First-principles data

amorphous SiO2 with 4.1 OH per nm², reaction O-H* + HfCp(NMe2)3 → O-Hf(C5H5)(NMe2)2* + HNMe2 (HfCp(NMe2)3 = (cyclopentadienyl)tris(dimethylamido)hafnium) at a full inhibitor layer of CF3COOH (bound by CF3COOH + OH* → C2O2F3* + H2O; 3.4 per nm²), less one molecule per cell,, 1.45 nm² cell, gas at 10 Pa | transition-state theory on ωB97M-V//r2SCAN+rVV10 (remark: not checked against measurements; one patch of a glass that a learned potential made; the slab has a lower form; with estimated vibrations) | log10 of the site-normalised net rate (s⁻¹) at 150 °C, parallel reactions not considered 4.1 | log10 of the site-normalised net rate (s⁻¹) at 250 °C, parallel reactions not considered 3.8 | log10 of the site-normalised net rate (s⁻¹) at 350 °C, parallel reactions not considered 2.9
amorphous HfO2 with 6.7 OH per nm², reaction O-H* + acetone → O-(acetone·H)*, 1.19 nm² cell, gas at 10 Pa | transition-state theory on r2SCAN+rVV10 (remark: this method missed its lab check on sticking probabilities; a lower path may exist; includes a surface proton's move; one patch of a glass that a learned potential made; the product can fall back, so it assumes a further step that takes 1 s; with estimated vibrations) | log10 of the site-normalised net rate (s⁻¹) at 150 °C, parallel reactions not considered -9.3 | log10 of the site-normalised net rate (s⁻¹) at 250 °C, parallel reactions not considered -10.5 | log10 of the site-normalised net rate (s⁻¹) at 350 °C, parallel reactions not considered -11.2 | log10 of the site-normalised net rate (s⁻¹) at 450 °C, parallel reactions not considered -11.8
bare W(110), reaction W-[C4H11Si]* + MoCl5 → W-MoCl4* + [C4H11Si]Cl at a full inhibitor layer of butylsilane (bound by SiH3(nBu) → SiC4H11* + ½ H2; 4.7 per nm²), 1.48 nm² cell, gas at 10 Pa | transition-state theory on rev-vdW-DF2//r2SCAN+rVV10 (remark: not checked against measurements; from a constrained structure, not a true saddle; other bonds change too; the adsorbed precursor is ionized, so this holds only at about one per cell; the top is only an upper limit; the top may be a constrained point on the way into the layer; with estimated vibrations) | log10 of the site-normalised net rate (s⁻¹) at 250 °C, parallel reactions not considered -2.5 | log10 of the site-normalised net rate (s⁻¹) at 400 °C, parallel reactions not considered -2.3 | log10 of the site-normalised net rate (s⁻¹) at 550 °C, parallel reactions not considered -2.0
pristine TiN(100), reaction [C4H9S]* + Si2Cl6 → Cl* + [C4H9S]Si(SiCl3)Cl2 at a full inhibitor layer of butanethiol (bound by BuSH → C4H9S* + ½ H2; 5.6 per nm²), less one molecule per cell,, 1.78 nm² cell, gas at 10 Pa | transition-state theory on rev-vdW-DF2//r2SCAN+rVV10 (remark: not checked against measurements; other bonds change too; the reference layer relaxed to a lower form; with estimated vibrations) | log10 of the site-normalised net rate (s⁻¹) at 250 °C, parallel reactions not considered -19.3 | log10 of the site-normalised net rate (s⁻¹) at 400 °C, parallel reactions not considered -15.3 | log10 of the site-normalised net rate (s⁻¹) at 550 °C, parallel reactions not considered -12.7
bare Ru(0001) slab, reaction [C2H5S]* + Hf(NMe2)4 → NMe2* + [C2H5S]Hf(NMe2)3 (Hf(NMe2)4 = tetrakis(dimethylamido)hafnium) at a full inhibitor layer of diethyl disulfide (bound by Et2S2 → 2 C2H5S*; 2.5 per nm²), less one molecule per cell,, 1.57 nm² cell, gas at 10 Pa | transition-state theory on r2SCAN+rVV10 (remark: not checked against measurements; an unconfirmed saddle; the separated products may be too high; with estimated vibrations) | log10 of the site-normalised net rate (s⁻¹) at 150 °C, parallel reactions not considered -13.0 | log10 of the site-normalised net rate (s⁻¹) at 250 °C, parallel reactions not considered -10.1 | log10 of the site-normalised net rate (s⁻¹) at 350 °C, parallel reactions not considered -8.0